HSE06-D3(BJ)//r2SCAN+rVV10 run on α-cristobalite SiO2(101) with 4.9 single silanols per nm², etch step (*O)3SiF + H2S(g) → (*O)2SiF(SH) + *OH (H2S breaking the Si-O back bond), 1.63 nm² cell (remark: r2SCAN+rVV10 missed its lab check on barriers) finished: activation barrier (from the adsorbed state) = 1.94 eV, transition-state energy (relative to the separated reactants) = 1.43 eV, reverse barrier = 0.35 eV